First-principles data

According to HSE06, Sn2ZnN (P63/mmc) (on the lattice of Ti2ZnN) has a theoretical bandgap of 0.0 eV. According to HSE06, double perovskite Ba₂HoSbO₆ (-3% equibiaxial strain in (001)) (remark: not the ground state) has a theoretical bandgap of 5.7 eV. At the HSE12s level, rhombohedral ZnIn₄As₄S (R3m) shows a theoretical bandgap of 0.6 eV. According to HSE06, tetragonal InSn (P4/mmm) (at a pressure of 1 GPa) has a theoretical bandgap of 0.0 eV. Measurements on InSn (phase not stated) at ambient pressure find a band gap of 0 eV (a metal, no gap). At the TASK level, trigonal MoBr₆ (P3̄1m) (at a pressure of 4.5 GPa) shows a theoretical bandgap of 0.2 eV. According to HSE06, FeB2 (Pmmn) (on the lattice of RuB2) has a theoretical bandgap of 0.0 eV. According to HSE06, Ga2S2Se (Imm2) has a theoretical bandgap of 1.7 eV. According to r²SCANh, trigonal YAgSeS (P3m1) (+0.5% equibiaxial strain in (0001)) has a theoretical bandgap of 2.8 eV. According to DSH, NiAs-type magnesium telluride has a theoretical bandgap of 1.7 eV. As measured, MgTe (phase not stated) has a band gap of 3.49 eV. According to HSE12, FeSbAs (Pmn21) has a theoretical bandgap of 1.5 eV. At the HSEsol level, monoclinic Pt₃Cu₂Ga (P2/m) shows a theoretical bandgap of 0.0 eV. At the evGW0@r²SCAN level, rhombohedral PdMgF₆ (R3̄) shows a theoretical bandgap of 6.3 eV. According to rVV10, rhombohedral C (carbon) (R3̄m) (uniaxial strain ε = +2.4% along [0001]) has a theoretical bandgap of 0.0 eV. As measured, unstrained C (diamond, Fd-3m) has a band gap of 5.3 eV (298 K). According to GW (G0W0 from r²SCAN), monoclinic Sc₈S₅O₇ (C2) has a theoretical bandgap of 3.5 eV. At the HSE06 level, orthorhombic CrAu₅ (Pmmm) shows a theoretical bandgap of 0.0 eV. At the HISS level, trigonal LaPtSbO₆ (P312) shows a theoretical bandgap of 5.3 eV.